a-InGaZnO$_{4}$ (low density, 5.24 g/cc), In atom (with a share of the trapped electrons; neighbours O at 2.11, 2.15, 2.29 and 2.42 Å; nearest metal Zn at 2.61 Å; 2.18 Å from the defect) at an O vacancy holding one H (charge -1; as H on metal; the missing O was bonded to 1 In, 1 Ga and 1 Zn; nearest metals Zn at 1.5 Å, Ga at 1.9 Å, In at 2.2 Å, Zn at 2.7 Å and In at 3.1 Å) by r2SCAN (remark: such values missed their lab check, which had only other elements; a learned potential made the glass; metals trap two of the electrons, and in HSE06 such forms are almost never as stable as charge +1) → C_Q(¹¹⁵In) -396 MHz, electric-field-gradient (EFG) asymmetry η 0.30